Task: estimate the r2SCAN+rVV10 result for Tl3Ca2CeSe6 (space group C2/m).
Answer: average Bader volume per Tl atom 29.1 Å^3, average Bader volume per Ca atom 14.0 Å^3, average Bader volume per Ce atom 19.6 Å^3 and average Bader volume per Se atom 34.6 Å^3

Q: What does r2SCAN give for orthorhombic Ir3TiZr2 (space group Immm, #71)?
A: The average Bader volume per Zr atom is 12.9 Å^3, the average Bader volume per Ti atom is 8.7 Å^3 and the average Bader volume per Ir atom is 22.8 Å^3.

Q: What does r2SCAN give for monoclinic RuNiGe (space group Cm, #8)?
A: The average Bader volume per Ni atom is 10.8 Å^3, the average Bader volume per Ru atom is 15.0 Å^3 and the average Bader volume per Ge atom is 12.5 Å^3.

Q: What does r2SCAN give for monoclinic GaCu2Se2S (space group Cc, #9)?
A: The average Bader volume per Cu atom is 14.1 Å^3, the average Bader volume per Ga atom is 14.0 Å^3, the average Bader volume per Se atom is 27.6 Å^3 and the average Bader volume per S atom is 23.7 Å^3.

Task: estimate the r2SCAN+rVV10 result for monoclinic CuSe2Br (space group P2_1/c, #14).
Answer: average Bader volume per Cu atom 14.6 Å^3, average Bader volume per Se atom 26.6 Å^3 and average Bader volume per Br atom 32.3 Å^3

Q: What does r2SCAN give for tetragonal Cu2YSi2 (space group I4/mmm, #139)?
A: The average Bader volume per Y atom is 14.8 Å^3, the average Bader volume per Cu atom is 14.0 Å^3 and the average Bader volume per Si atom is 17.5 Å^3.

Task: estimate the r2SCAN+rVV10 result for monoclinic Bi2AcCs3Te6 (space group C2/m, #12).
Answer: average Bader volume per Cs atom 41.2 Å^3, average Bader volume per Bi atom 27.2 Å^3, average Bader volume per Ac atom 28.0 Å^3 and average Bader volume per Te atom 49.9 Å^3

Q: What does r2SCAN+rVV10 give for orthorhombic Ta3SiTe6 (space group Pnma, #62)?
A: The average Bader volume per Ta atom is 15.3 Å^3, the average Bader volume per Si atom is 15.8 Å^3 and the average Bader volume per Te atom is 33.1 Å^3.

Task: estimate the r2SCAN result for rhombohedral AcZn3Rb2F12 (space group R-3m, #166).
Answer: average Bader volume per Rb atom 26.8 Å^3, average Bader volume per Zn atom 8.1 Å^3, average Bader volume per Ac atom 19.8 Å^3 and average Bader volume per F atom 14.8 Å^3

Q: What does r2SCAN+U give for triclinic FeP4O12 (space group P-1, #2)?
A: The average Bader volume per Fe atom is 7.4 Å^3, the average Bader volume per P atom is 2.9 Å^3 and the average Bader volume per O atom is 16.3 Å^3.

Task: estimate the r2SCAN result for monoclinic Hf2Sc3MgN6 (space group C2/m, #12).
Answer: average Bader volume per Mg atom 4.8 Å^3, average Bader volume per Sc atom 8.7 Å^3, average Bader volume per Hf atom 10.6 Å^3 and average Bader volume per N atom 13.9 Å^3

Task: estimate the r2SCAN result for tetragonal ZnNi2Ge (space group P4/mmm, #123).
Answer: average Bader volume per Ni atom 11.5 Å^3, average Bader volume per Zn atom 10.7 Å^3 and average Bader volume per Ge atom 13.7 Å^3

Q: What does r2SCAN give for cubic SnCe3 (space group Pm-3m, #221)?
A: The average Bader volume per Ce atom is 26.2 Å^3 and the average Bader volume per Sn atom is 37.1 Å^3.

Q: What does r2SCAN give for tetragonal InRh5Hf4 (space group P4/mmm, #123)?
A: The average Bader volume per Hf atom is 13.1 Å^3, the average Bader volume per Rh atom is 20.5 Å^3 and the average Bader volume per In atom is 16.4 Å^3.

Q: What does r2SCAN+rVV10 give for orthorhombic GaCa2SbSe5 (space group Cmc2_1, #36)?
A: The average Bader volume per Ca atom is 14.5 Å^3, the average Bader volume per Ga atom is 13.8 Å^3, the average Bader volume per Sb atom is 21.6 Å^3 and the average Bader volume per Se atom is 31.9 Å^3.

Q: What does r2SCAN+rVV10 give for rhombohedral ZrLa3K3Se8 (space group R-3m, #166)?
A: The average Bader volume per K atom is 22.0 Å^3, the average Bader volume per La atom is 22.3 Å^3, the average Bader volume per Zr atom is 13.9 Å^3 and the average Bader volume per Se atom is 40.4 Å^3.